When Au4InP (F-43m, #216) is calculated with PBE (remark: doubtful), the density of electronic states g(E) within roughly 0.2 eV on either side of the Fermi level is 0.382 states/eV per atom.
We ran PBEsol on HfTi4N5 (I4/m, #87) (fixed HfZr4N5 cell) and found that its density of electronic states g(E) within roughly 0.2 eV on either side of the Fermi level is 0.554 states/eV per atom.
When KNaFe4As4 (Cmmm, #65) (↑↓↑↓ spin stacking of (001) planes) is calculated with PBE, the density of electronic states g(E) within roughly 0.2 eV on either side of the Fermi level is 0.727 states/eV per atom, the spin polarisation near the Fermi level is -65.14 %, the largest atomic spin magnetic moment is 1.750 μB and the energy relative to the ferromagnetically initialized state is -13.89 meV per Fe atom.
When NbSbCl (R3m, #160) is calculated with r2SCAN, the density of electronic states g(E) within roughly 0.2 eV on either side of the Fermi level is 0.473 states/eV per atom and the average Fermi velocity is 4.669 10⁵ m/s.
When YPdCd (F-43m, #216) is calculated with LDA (remark: doubtful), the density of electronic states g(E) within roughly 0.2 eV on either side of the Fermi level is 0.560 states/eV per atom.
When SrZrNi4P4 (C2/m, #12) (-0.5% isotropic strain within the (100) plane) is calculated with optB86b-vdW, the density of electronic states g(E) within roughly 0.2 eV on either side of the Fermi level is 0.322 states/eV per atom.
When AgInFe2Te4 (I-42m) (-1.5% biaxial strain in the (001) plane) is calculated with PBEsol, the density of electronic states g(E) within roughly 0.2 eV on either side of the Fermi level is 0.899 states/eV per atom, the largest atomic spin magnetic moment is 2.783 μB, the E(ε) − E(0) is 1.832 meV/atom and the average of the two in-plane principal stresses (tension taken as positive) is -0.623 GPa.
When Ge3Si3C2 (P3m1, #156) is calculated with WC, the density of electronic states g(E) within roughly 0.2 eV on either side of the Fermi level is 0.283 states/eV per atom.
We ran PBE on Mo2VN3 (P-3m1, #164) (under 1.5 GPa) and found that its density of electronic states g(E) within roughly 0.2 eV on either side of the Fermi level is 0.682 states/eV per atom.
When Zr2Ti3N5 (R-3m) (+1% biaxial strain in the (0001) plane) is calculated with PW91, the density of electronic states g(E) within roughly 0.2 eV on either side of the Fermi level is 0.412 states/eV per atom.
We ran SCAN on Pd3AgAuIn (P3m1, #156) and found that its density of electronic states g(E) within roughly 0.2 eV on either side of the Fermi level is 0.344 states/eV per atom.
When GeZrN2 (P-6m2, #187) is calculated with r2SCAN (remark: doubtful), the density of electronic states g(E) within roughly 0.2 eV on either side of the Fermi level is 0.192 states/eV per atom.
When Ti2Si2MoC5 (R3m, #160) (-0.5% isotropic strain within the (10-10) plane) is calculated with LDA, the density of electronic states g(E) within roughly 0.2 eV on either side of the Fermi level is 0.365 states/eV per atom.
We ran PBEsol on TaNbCN (P3m1, #156) (-0.5% isotropic strain within the (0001) plane) and found that its density of electronic states g(E) within roughly 0.2 eV on either side of the Fermi level is 0.394 states/eV per atom and its average Fermi velocity is 4.575 10⁵ m/s.
When Na2Ga (I4/mcm, #140) is calculated with PBE, the density of electronic states g(E) within roughly 0.2 eV on either side of the Fermi level is 0.409 states/eV per atom.
We ran SCAN on α-Sn (Fd-3m, #227) (-1.6% uniaxial deformation along [001]) and found that its density of electronic states g(E) within roughly 0.2 eV on either side of the Fermi level is 0.098 states/eV per atom.
When CuSn2ZnO4 (P4mm, #99) (under 1 GPa) is calculated with r²SCAN+D3(BJ), the density of electronic states g(E) within roughly 0.2 eV on either side of the Fermi level is 0.203 states/eV per atom.
When Ag2Al3 (P-3m1, #164) (-4.5% uniaxial deformation along [0001]) is calculated with r2SCAN, the density of electronic states g(E) within roughly 0.2 eV on either side of the Fermi level is 0.281 states/eV per atom, the E(ε) − E(0) is 21.84 meV/atom and the uniaxial stress (tension positive) is -9.616 GPa.
We ran SCC-DFTB (tight binding) on Ag (R-3m, #166) (under 8 GPa) and found that its density of electronic states g(E) within roughly 0.2 eV on either side of the Fermi level is 0.333 states/eV per atom and its average Fermi velocity is 11.15 10⁵ m/s.
When Ga4As (P-43m) (on the lattice of Ga4P) is calculated with PBEsol, the density of electronic states g(E) within roughly 0.2 eV on either side of the Fermi level is 0.365 states/eV per atom.
We ran PBEsol on Si4GeC2Sn (Pm, #6) (+4.5% (100) biaxial strain, out-of-plane dimension fixed) and found that its density of electronic states g(E) within roughly 0.2 eV on either side of the Fermi level is 0.249 states/eV per atom.
When HfZr2CN2 (I4mm, #107) is calculated with r2SCAN, the density of electronic states g(E) within roughly 0.2 eV on either side of the Fermi level is 0.250 states/eV per atom.
We ran PBEsol on ThCo2Ge2 (P4/nmm, #129) (FM ordering) and found that its density of electronic states g(E) within roughly 0.2 eV on either side of the Fermi level is 0.895 states/eV per atom and its spin polarisation near the Fermi level is 8.08 %.
We ran WC on Zr4HfN5 (R-3m, #166) and found that its density of electronic states g(E) within roughly 0.2 eV on either side of the Fermi level is 0.325 states/eV per atom.
We ran r2SCAN on ZrGa2-type TiAl2 (+3.6% [010]/[100] shear strain) and found that its density of electronic states g(E) within roughly 0.2 eV on either side of the Fermi level is 0.394 states/eV per atom, its E(ε) − E(0) is 5.604 meV/atom and its shearing stress is 3.226 GPa.
When InPtAgGa (F-43m, #216) (fixed MgPtAgGa cell) is calculated with r2SCAN, the density of electronic states g(E) within roughly 0.2 eV on either side of the Fermi level is 0.305 states/eV per atom and the average Fermi velocity is 7.815 10⁵ m/s.
When FeCo3PdNi3 (P-4m2, #115) is calculated with LDA, the density of electronic states g(E) within roughly 0.2 eV on either side of the Fermi level is 1.157 states/eV per atom, the spin polarisation near the Fermi level is -64.67 % and the largest atomic spin magnetic moment is 2.510 μB.
We ran PW91 on HfTi3Si4 (Pmmm, #47) (+4.5% [001]/[100] shear strain) and found that its density of electronic states g(E) within roughly 0.2 eV on either side of the Fermi level is 0.554 states/eV per atom.
When CaMg5SnGeO2 (Amm2, #38) is calculated with optB88-vdW, the density of electronic states g(E) within roughly 0.2 eV on either side of the Fermi level is 0.122 states/eV per atom.
When MoVN2 (P4/mmm, #123) is calculated with PBE (remark: doubtful), the density of electronic states g(E) within roughly 0.2 eV on either side of the Fermi level is 0.762 states/eV per atom.
When ThPt2Si2 (P4/nmm, #129) (-3% (001) biaxial strain, out-of-plane dimension fixed) is calculated with PBEsol, the density of electronic states g(E) within roughly 0.2 eV on either side of the Fermi level is 0.339 states/eV per atom, the E(ε) − E(0) is 42.85 meV/atom and the average of the two in-plane principal stresses (tension taken as positive) is -13.94 GPa.
We ran rev-vdW-DF2 on PbSnPF (Amm2, #38) and found that its density of electronic states g(E) within roughly 0.2 eV on either side of the Fermi level is 0.237 states/eV per atom and its average Fermi velocity is 4.816 10⁵ m/s.